DFT results

DFT (r2SCAN) gives EuNi12B6 (R-3m) an average QTAIM atomic volume of Eu of 17.5 Å^3, an average QTAIM atomic volume of Ni of 10.5 Å^3 and an average QTAIM atomic volume of B of 7.9 Å^3.